Simulation summary

α-GaN, S(N)–V(Ga) pair, charge -2, Cs symmetry, local vibrational mode: the 3rd highest of 4, in a phonon gap / DFT (r2SCAN) / share of the mode's kinetic energy (on the defect's S) 0.32 / share of the mode's kinetic energy (on a nearby N, the higher in share of 2 such) 0.14 / share of the mode's kinetic energy (on a Ga 2.24 Å from the defect's S, the higher in share of 2 such) 0.08 / share of the mode's kinetic energy (on a nearby N, the lower in share of 2 such) 0.07 / share of the mode's kinetic energy (on a nearby Ga) 0.06 / share of the mode's kinetic energy (on a Ga 2.24 Å from the defect's S, the lower in share of 2 such) 0.04